MgGaInO₄ (No. 160)
functional: PBEsol
ΔHf: -2.07 eV/atom

HgIn4P4Te (R3m)
functional: PBEsol
volume: 26.9 Å³/atom

Ga₃Cu₂Fe (No. 123)
functional: HSE06
volume: 12.8 Å³/atom

MgZn5Te6 (P3m1)
functional: r2SCAN
directionally averaged hole effective mass (harmonic mean): 0.306 m0

Zn₃Hg₃Se₅Te (No. 156)
functional: r2SCAN
volume: 27.1 Å³/atom

FeHfSr₂O₆ (No. 225)
functional: PBEsol
volume: 11.9 Å³/atom

HfO₃ (No. 63), -1% biaxial strain in the (010) plane
functional: rev-vdW-DF2
50th-percentile optical transition energy: 9.202 eV
ΔE vs. the undeformed cell: 2.704 meV per atom
⟨σ∥⟩ (tension positive): -3.401 GPa

Pt8Sn (I4/mmm), +1.6% biaxial strain in the (110) plane, other dimensions held
functional: PET-OMat-S (machine-learned potential)
ΔE vs. the undeformed cell: 10.71 meV per atom
⟨σ∥⟩ (tension positive): 6.404 GPa